Formula, Space group, Case, measured, Method, Remark, Electron affinity [eV]
ordered GeS0.5Se0.5, Pmc2_1, "sheet, 3 ML", -, HSE06@PBE, doubtful, 3.2
ordered Sb2S0.5SeTe1.5, -, sheet, -, SCAN, doubtful, 4.1
ordered Hf0.5Ti0.5O2(100) surface, C2, 7.3 Å thin film, -, DFT-PBE, -, 4.5
Mo2S6W, Cm, "sheet, 1 monolayer", -, HSE06@PBE, -, 3.6
rock-salt AgCl(001) surface, Fm-3m, 16.6 Å thin film, AgCl (Fm-3m): electron affinity 3 eV, DFT-r2SCAN, -, 4.1
ordered Ge0.5Si0.5P, -, sheet, -, PBE+D3(BJ), -, 4.0
α-PbF2, Pnma, "(001) surface, 7.6 Å film", -, DFT (LDA), -, 2.2
ordered InP0.2As0.8(11-20) surface, R3m, 4.3 Å thin film, -, DFT-PBE, -, 3.6